DFT results

SrInGaO4 (space group Imma, orthorhombic) by HSE06 → Ga–neighbour distance averaged over the 6 closest atoms 2.051 Å
YGaCu2O4 (space group Imm2) by r²SCAN → Ga–neighbour distance averaged over the 6 closest atoms 2.046 Å
Al3GaGe2O10 (space group Cm, monoclinic) by r²SCAN → Ga–neighbour distance averaged over the 6 closest atoms 1.991 Å, Al–neighbour distance averaged over the 6 closest atoms 1.929 Å